According to PBEsol ΔSCF on r²SCAN+rVV10 geometries, a surface Cu atom (bonded to H and 9 Cu; 0.1 Å above the adsorbate-free surface's top heavy atom; one of 3 alike) beside the adsorbed product of the step BH3 → BH2* + H* on clean Cu(111) (surface coverage 1.14 nm⁻²) (remark: its lab check passed, but had no case like this; the product may have lower forms) has a binding energy of the Cu 2p3/2 photoemission line (zero at the Fermi level, calibrated using one measured line) of 932.70 eV and a copper 2p3/2 core-electron binding energy shift (ΔCEBE) from the same level in the substrate of -0.11 eV.
At the HSE06 ΔSCF on r²SCAN+rVV10 geometries level, a surface Cu atom (bonded to O, and to Cl of the adsorbate; 0.6 Å below the adsorbate-free surface's top heavy atom) beside intact adsorbed SiMe3Cl on clean (111) surface of Cu2O (surface coverage 0.81 nm⁻²) (remark: its lab check passed, but had no case like this; another termination may be more stable; the surface is metastable, as it has a lower form; includes a rearrangement of the slab; its calibration, in a metal, may not carry over; at best metastable, as a reacted form is lower; less sure for a transition metal in a compound) shows an EB(Cu 2p3/2) (adsorbate-free surface E_vac = 0, calibrated to one experimental line) of 937.86 eV.